orthorhombic Mg5ZnO6 [Cmmm, No. 65] by DFT (PBEsol) → enthalpy of formation -2.59 eV/atom
rhombohedral Ru4Pb3Si [R3, No. 146] by DFT (PBEsol) → enthalpy of formation 0.31 eV/atom
tetragonal Mn3Co3GaGe [P4mm, No. 99], +2% axial strain along [001] at fixed cross-section by DFT (PBEsol) → total magnetic moment per atom 1.21 μ_B/atom
Cs2PbSnCl6 [P4/mmm], +2.25% shear strain between [110] and [001] by PET-OMat-S (machine-learned potential) → strain energy E_s 0.310 meV atom⁻¹, stress in shear 0.121 GPa